[r²SCAN+U] PbCrO3 [Pm-3m]: wavelength (dip in reflectance) = 390 nm, reflectance (dip in reflectance) = 20 %
[r²SCAN] Y3Cu2Ag3 [P-62m]: bulk modulus = 75 GPa